First-principles data

Task: estimate the r²SCAN result for MgNi₃N (Pm3̄m, No. 221).
Answer: V/N 10.8 A^3/atom